## In2Si2O5 in No. 225
r²SCAN results
crystal density: 3.40 g/cm³
signed distance to the hull of all other phases (positive above): 65 meV/atom
cohesion energy: 5.45 eV atom⁻¹

## RbSc13Hf6S32 in P-1
r²SCAN+rVV10 results
crystal density: 3.82 g/cm³
cohesion energy: 5.78 eV atom⁻¹

## RaCd18Zn17Se36 in No. 115
HSEsol results
crystal density: 5.60 g/cm³
signed distance to the hull of all other phases (positive above): 37 meV/atom

## 9R-BaRuO3 in R-3m
r²SCAN results
crystal density: 6.89 g/cm³
signed distance to the hull of all other phases (positive above): -25 meV/atom
cohesion energy: 5.41 eV atom⁻¹
electronic density of states at the Fermi level N(E_F): 0.19 per eV per atom

## Mg5BeAl8Si6C15 in No. 63
DFT-LDA results
crystal density: 3.15 g/cm³

## Al2Si2O7 in No. 12
r²SCAN results
crystal density: 3.43 g/cm³
signed distance to the hull of all other phases (positive above): 81 meV/atom
cohesion energy: 6.38 eV atom⁻¹
measured: Al2Si2O7 (metakaolinite): density 2.6 g/cm³ (298 K)

## Ta14Te7Se19 in No. 146
r²SCAN results
crystal density: 8.82 g/cm³
signed distance to the hull of all other phases (positive above): 24 meV/atom
cohesion energy: 5.15 eV atom⁻¹
electronic density of states at the Fermi level N(E_F): 0.28 per eV per atom

## Sc3ZrN4 in No. 139
r²SCAN results
crystal density: 5.09 g/cm³
signed distance to the hull of all other phases (positive above): -4 meV/atom
cohesion energy: 6.78 eV atom⁻¹
electronic density of states at the Fermi level N(E_F): 0.15 per eV per atom

## CaScSb in No. 129
r²SCAN+rVV10 results
crystal density: 4.24 g/cm³
cohesion energy: 4.05 eV atom⁻¹
electronic density of states at the Fermi level N(E_F): 0.24 per eV per atom

## HfZn4P4 in No. 164
r²SCAN+rVV10 results
crystal density: 5.66 g/cm³
cohesion energy: 3.50 eV atom⁻¹
electronic density of states at the Fermi level N(E_F): 0.228 per eV per atom

## Pb15RhS32 in C2
HSE results
crystal density: 6.14 g/cm³

## GeH2TeO6 in No. 1
r²SCAN+rVV10 results
crystal density: 4.86 g/cm³
signed distance to the hull of all other phases (positive above): 71 meV/atom
cohesion energy: 4.05 eV atom⁻¹